| Formula | System | Functional | Remark | log10 k_des (k_des in s⁻¹) for desorption of the intact molecule at 150 °C |
|---|---|---|---|---|
| pristine TiN(100) | tricarbonyl(trimethylenemethane)ruthenium adsorbed on a full inhibitor layer of 2,2,6,6-tetramethyl-3,5-heptanedione (enol) (bound by Hthd → C11H19O2* + ½ H2; 1.7 per nm²), in-plane cell area 1.78 nm² | transition-state theory on r2SCAN+rVV10 | not checked against measurements; with estimated vibrations | 12.8 |